Calculations on ordered Cd0.875Hg0.125Se0.75Te0.25 [Amm2, No. 38] with Stillinger-Weber (force field) (remark: without LO-TO splitting) yield a highest phonon wavenumber at q = 0 (without LO–TO splitting) of 249 1/cm.

Calculations on Ga4Al3Sb3As4 [R3m, No. 160] with PET-MAD-S 1.6 (machine-learned potential) yield a cell volume per atom of 25 Å³ per atom.